Formula & Symmetry & Method & Mean Na Bader volume [Å^3] & Mean Fe Bader volume [Å^3] & Mean Pt Bader volume [Å^3] & Mean O Bader volume [Å^3] \\
\hline
PtFeNa$_{4}$O$_{6}$ & C2, no. 5 & r²SCAN+U & 7.6 & 7.8 & 12.4 & 13.7 \\